Crystal; Method; Remark; Conduction band offset (CBO) [eV]
Ge7Sn-on-Ge heterostructure at a strain of −0.5%; VASP (PBE); positive if it keeps its carrier in the second material; -0.236
anion-first Ga3InPAs3/GaAs interface with GaAs under +0% strain; HSE06 with PBE spin-orbit shift and PBE potential alignment; positive if it keeps its carrier in the second material; -0.123
cation-first Mg2Zn2Se3Te/In2PAs heterojunction with As–Zn pairs at −0.3% substrate strain; our DFT code (LDA); positive if it keeps its carrier in the second material; 0.407
anion-first AlIn3P4/Ga4As3Sb interface with Zn–Se pairs and Ga4As3Sb under −0.5% strain; our DFT code (PBE); positive if it keeps its carrier in the second material; -0.0308
cation-first MgZn3Se3Te/In2PAs heterojunction with As–Be pairs at −0.3% substrate strain; HSE06 with PBE spin-orbit shift and PBE potential alignment; positive if it keeps its carrier in the second material; 0.283